Computed values

compound; symmetry; case; method; result
LaAgGa₆; P4/mmm; -; GGA-PBEsol; volume 19.3 Å³/atom
Sr₄SnS₅; I4/mmm; -; r²SCAN; "density 3.862 g/cm³; mean distance to the nearest neighbour 2.977 Å; lattice constant a 4.244 Å; lattice constant c 30.05 Å; mean distance from the Sn site to its 6 nearest neighbours 2.990 Å"
Mg4ZnS2TeSe2; Cm; -; GGA-PBEsol; formation energy -1.08 eV/atom
BaIr₂P₂; I4/mmm; in the BaIr₂As₂ lattice; SCAN+rVV10; density of states within about 0.2 eV of the Fermi level 0.488 states/eV per atom
InAl₃P₃N; P3m1; -; GGA-PBEsol; volume 18.9 Å³/atom
Hf₃VC₂Si₂; P3m1; -; DFT-LDA; net magnetic moment 0.02 μB/atom
CuCd₂InS₄; I4̄2m; -; rev-vdW-DF2; formation energy -0.66 eV/atom
Ba₃P₆N₈O₆; P3̄; -; HSE; theoretical band gap 6.02 eV
AuLi4; I4/mmm; -; PET-MAD-S 1.6 (machine-learned potential); "elastic constant C11 31.67 GPa; elastic constant C12 33.15 GPa; elastic constant C13 21.14 GPa; elastic constant C33 24.04 GPa; elastic constant C44 16.75 GPa"
VCu₃; Pm3̄m; -; r²SCAN; "density of states within about 0.2 eV of the Fermi level 0.538 states/eV per atom; mean Fermi velocity 3.837 10⁵ m/s; spin polarisation near the Fermi level -8.25 %; largest spin moment on one atom 2.378 μB; Drude plasma energy (mean over directions) 4.676 eV; resistivity times mean free path, ρλ (mean over directions) 10.85 10⁻¹⁶ Ω m²"
ScSb₃Se₂Te₄; R3m; -; r2SCAN+rVV10; theoretical smallest direct gap 0.350 eV
GaSb; R-3m; -2% uniaxial strain along [0001]; PET-MAD-S 1.6 (machine-learned potential); volume 28.7 Å³/atom
ThNI; P4/nmm; -; MACE-MPA-0+D3(BJ) (machine-learned potential); volume 25.6 Å³/atom
GaAlBAs₃; P3m1; -; SOGGA11; volume 19.7 Å³/atom
BaMgBiF; P4/nmm; -; PET-MAD-S 1.6 (machine-learned potential); "elastic constant C44 24.80 GPa; Poisson's ratio (Hill average) 0.256; longitudinal speed of sound in a polycrystal 3.322 km/s; transverse speed of sound in a polycrystal 1.904 km/s; elastic Debye temperature 210.0 K"
InGa₄AlSb₆; P3m1; -; HISS+SOC; volume 29.4 Å³/atom